{"formula": "BaHg2Si2Se7", "sg": "Pc", "xc": "PBE", "hole effective mass (harmonic mean over directions) [m₀]": 0.767}
{"formula": "CsMnH3", "sg": "Pm-3m", "xc": "PBEsol", "remark": "doubtful", "hole effective mass (harmonic mean over directions) [m₀]": 1.625}
{"formula": "WMoS3Se", "case": "2D sheet", "xc": "GLLB-SC", "remark": "doubtful", "hole effective mass (harmonic mean over directions) [m₀]": 0.489}
{"formula": "ScGe2TaO6", "sg": "Fm-3m", "case": "at 4.5 GPa", "xc": "r²SCAN", "remark": "doubtful", "hole effective mass (harmonic mean over directions) [m₀]": 1.555}
{"formula": "scandium mononitride", "sg": "P63/mmc", "case": "(0001) in-plane biaxial strain of +1.5%", "xc": "GLLB-SC", "hole effective mass (harmonic mean over directions) [m₀]": 0.387}
{"formula": "ScGaP2O8", "sg": "P-4", "case": "(001) in-plane biaxial strain of +1%", "xc": "PBE", "remark": "doubtful", "hole effective mass (harmonic mean over directions) [m₀]": 5.334}
{"formula": "Mo2Se3Te", "sg": "P3m1", "case": "+1.6% (0001) biaxial strain, out-of-plane dimension fixed", "xc": "r²SCAN+rVV10", "hole effective mass (harmonic mean over directions) [m₀]": 1.022}
{"formula": "NaLiBa2As2", "sg": "P-62m", "xc": "BLYP", "hole effective mass (harmonic mean over directions) [m₀]": 0.281}
{"formula": "NaLiY2Se4", "sg": "Cm", "xc": "r²SCAN", "hole effective mass (harmonic mean over directions) [m₀]": 0.467}
{"formula": "defect chalcopyrite mercury gallium selenide", "case": "-1.5% [001] uniaxial strain", "xc": "PBEsol", "hole effective mass (harmonic mean over directions) [m₀]": 0.211, "E_strained − E_unstrained [meV atom⁻¹]": 0.553, "applied uniaxial stress (σ > 0 for tension) [GPa]": -0.435}
{"formula": "KBiHf2O6", "sg": "Pmm2", "xc": "PBE", "remark": "doubtful", "hole effective mass (harmonic mean over directions) [m₀]": 1.659}
{"formula": "vacancy-ordered double perovskite K2TiCl6", "sg": "Fm-3m", "case": "+1.6% uniaxial strain along [110], other dimensions held", "xc": "PBEsol", "remark": "doubtful", "hole effective mass (harmonic mean over directions) [m₀]": 1.389}
{"formula": "CdHg2Zn2Te5", "sg": "Imm2", "xc": "PBEsol", "remark": "doubtful: the gap is so narrow that the bands may be inverted", "hole effective mass (harmonic mean over directions) [m₀]": 0.072}
{"formula": "Mo2SeS3", "case": "2D sheet, strained +1.6% along both in-plane axes", "xc": "GLLB-SC", "hole effective mass (harmonic mean over directions) [m₀]": 2.101}
{"formula": "sellaite (magnesium fluoride)", "case": "-0.8% [110] uniaxial strain", "xc": "vdW-DF-C09", "hole effective mass (harmonic mean over directions) [m₀]": 3.073, "E_strained − E_unstrained [meV atom⁻¹]": 0.459, "applied uniaxial stress (σ > 0 for tension) [GPa]": -1.626}
{"formula": "scandium niobate", "sg": "P-4m2", "xc": "LDA", "hole effective mass (harmonic mean over directions) [m₀]": 1.182}
{"formula": "cubic perovskite lanthanum aluminum oxide", "case": "(001) in-plane biaxial strain of +1%", "xc": "PBE+D3(BJ)", "remark": "doubtful", "hole effective mass (harmonic mean over directions) [m₀]": 0.915}
{"formula": "LiZnF3", "sg": "Pnma", "xc": "LDA", "remark": "doubtful", "hole effective mass (harmonic mean over directions) [m₀]": 2.165}
{"formula": "Ga8P5As3", "sg": "Pm", "xc": "r²SCAN+rVV10", "hole effective mass (harmonic mean over directions) [m₀]": 0.205}
{"formula": "Li2TaNbO6", "sg": "R3", "case": "(0001) in-plane biaxial strain of +1.6%", "xc": "AM05", "hole effective mass (harmonic mean over directions) [m₀]": 2.097, "E_strained − E_unstrained [meV atom⁻¹]": 3.503, "average in-plane normal stress (+ tensile, − compressive) [GPa]": 3.245}
{"formula": "LiMg6GaO8", "sg": "P4/mmm", "case": "-2% [110] uniaxial strain", "xc": "vdW-DF-cx", "hole effective mass (harmonic mean over directions) [m₀]": 1.367}
{"formula": "PbSi2N4", "sg": "P21/m", "xc": "GFN1-xTB (tight binding)", "hole effective mass (harmonic mean over directions) [m₀]": 1.350, "Hill shear modulus [GPa]": 44.14, "E_Hill [GPa]": 116.0, "ν_VRH": 0.314, "aggregate compressional wave velocity V_P [km s⁻¹]": 5.433}
{"formula": "MgZnSe2", "sg": "P-4m2", "case": "-0.5% biaxial strain in the (100) plane", "xc": "PBE", "hole effective mass (harmonic mean over directions) [m₀]": 0.354, "E_strained − E_unstrained [meV atom⁻¹]": 0.477, "average in-plane normal stress (+ tensile, − compressive) [GPa]": -0.469}
{"formula": "ScIn2GaO6", "sg": "R3", "xc": "PBEsol", "hole effective mass (harmonic mean over directions) [m₀]": 1.972}